| formula | symmetry | theory | remark | formation energy [eV/atom] | measured |
|---|---|---|---|---|---|
| Ag4SeS3 | Pm, #6 | PBEsol | - | -0.01 | - |
| WO3 | Im-3 | PBEsol | - | -2.18 | WO3 (P21/c): formation enthalpy = -201.45 kcal/mol (298 K, yellow form) |
| Rb2GaScO4 | P2/m, #10 | HSE06 | - | -2.15 | - |
| ZrNbZn6 | P4/mmm, #123 | PBEsol | - | -0.22 | - |
| MgCrTeO6 | P312, #149 | mBEEF | - | -1.92 | - |
| Al2CO | R-3m, #166 | SCAN+rVV10 | - | -1.52 | - |
| Ga2PBi | I-42d | r2SCAN+SOC | doubtful: it includes the strain energy of another functional's geometry | -0.19 | - |
| RbCu4P3 | R-3m, #166 | r2SCAN+D3(BJ)-ATM | - | -0.16 | - |
| Ba5Ca3Cd2 | P1 | HSE06 | - | -0.10 | - |
| TaCoCuAl | Pmm2, #25 | r2SCAN | - | 0.01 | - |
| YSc5WO12 | P1, #1 | PBEsol | - | -3.37 | - |
| K3LuNb2O8 | P-3m1, #164 | r2SCAN | - | -2.84 | - |
| Nb3Rh | Fm-3m, #225 | RPA@r2SCAN | - | -0.24 | - |
| BeCd2Zn2Te5 | Imm2 | r2SCAN | - | -0.51 | - |
| Ba2Ga3Si | P6/mmm, #191 | PET-OMat-S (machine-learned potential) | - | -0.46 | - |
| Ca2Mg3Cu | R-3m, #166 | LDA | doubtful: it includes the strain energy of another functional's geometry | -0.05 | - |
| SrGe4Se2S3 | Immm | r2SCAN | - | -0.53 | - |
| CsTlGeCl5Br | Imm2, #44 | r2SCAN+SOC | - | -1.32 | - |
| Ti2Hf2CN3 | Imm2 | LDA | doubtful: it includes the strain energy of another functional's geometry | -1.87 | - |
| Ta2MoWC3 | R3m | OFR2 | doubtful: it includes the strain energy of another functional's geometry | -0.27 | - |
| ZrCuIn | P63mc, #186 | vdW-DF3-opt2 | - | -0.26 | - |
| SrZn2Al2 | I4/mmm, #139 | MS-PBEl | doubtful: it includes the strain energy of another functional's geometry | -0.27 | - |
| MgHg2ZnS4 | R3m, #160 | PBEsol | - | -0.64 | - |
| Y2C3N6 | C2/m, #12 | SG4 | doubtful: it includes the strain energy of another functional's geometry | -0.79 | - |